When BiLiO12V4 in P-1 is calculated with LDA (remark: doubtful: it includes the strain energy of another functional's geometry), the formation energy is -2.46 eV per atom.
We ran PBEsol on AlInPt in F-43m (+3.6% biaxial (001) strain at constant perpendicular cell length) and found that its mean distance to the nearest neighbour is 2.730 Å, its shortest distance from Pt to its first shell of neighbours is 2.730 Å and its longest distance from Pt to its first shell of neighbours is 2.730 Å.
When Au2Cl6Re in R-3 is calculated with rVV10 (remark: not the ground state), the volume is 23.6 Å³ per atom.
When FePd in R-3m is calculated with PBEsol, the volume is 13.3 Å³ per atom.